## V2MoSi2 (space group P4/mbm)
LAK results
remark: doubtful: it includes the strain energy of another functional's geometry
E_form: -0.43 eV per atom

## GaAlP₂ (space group C2/m, monoclinic), As_P defect (next to 2 Al, 1 Ga and 1 P), 1 in every 16 substituted
HSE06 results
remark: doubtful: it includes the strain energy of another functional's geometry
substitution energy: 0.20 eV

## Pd8Au2Te (space group C2/m), (110) surface, 11.6 Å film
r2SCAN+SOC results
remark: doubtful: it includes the strain energy of another functional's geometry
specific surface energy: 1.48 J m⁻²

## Na2TiTeO6 (space group R-3)
PBEsol results
lowest zone-centre optic mode frequency (negative when imaginary): 74.41 cm-1

## Ag₉Zn₂Ga (space group P4/mmm, tetragonal), Vac_Zn (q = 0) defect, 24-atom cell, chemical potentials of the pure elements
r²SCAN results
E_form: 0.64 eV

## BaSr₂Cu₃As₃ (space group R32, rhombohedral)
rev-vdW-DF2 results
calculated Eg: 0.00 eV

## Mg3HfNi4 (space group P4/mmm), neutral Mg vacancy (next to 1 Hf, 5 Mg and 8 Ni), 32-atom cell
PBEsol results
N(E) within ~0.4 eV of EF: 0.625 states/eV per atom

## sphalerite ZnTe, Ta_Zn defect, 1 in every 16 substituted
r²SCAN results
substitution energy: 3.58 eV

## Pd₃Nb₆S₁₆Br₂ (space group P1, triclinic), far configuration
r²SCAN results
N(E) within ~0.4 eV of EF: 0.214 states/eV per atom

## PtPdCu2 (space group Fm-3m), (110) surface, 6.3 Å film
PET-OMat-S (machine-learned potential) results
specific surface energy: 1.51 J m⁻²

## La₄As₂TeS(110) slab (space group Imma, orthorhombic), slab thickness = 9.2 Å
r²SCAN results
specific surface energy: 0.56 J m⁻²

## Ra2MgF6 (space group I4/mmm), (100) surface, 4.1 Å film
HSE06 results
calculated Eg: 7.86 eV

## Pd2Au3Sn2 (space group C2/m), (100) surface, 4.6 Å film
HSE06 results
calculated Eg: 0.00 eV

## Ag₂HgGeSe₂Te₂(110) slab (space group Fmm2, orthorhombic), slab thickness = 15.3 Å
HSE06 results
remark: doubtful: it includes the strain energy of another functional's geometry
specific surface energy: 0.19 J m⁻²

## SrAu₂AgAl₂ (space group P-3m1, trigonal)
r2SCAN+rVV10 results
remark: doubtful: it includes the strain energy of another functional's geometry
E_form: -0.55 eV per atom

## CaAuP (space group P6₃/mmc, hexagonal)
HSE06 results
calculated energy separation between the highest filled and lowest empty states: 0.068 eV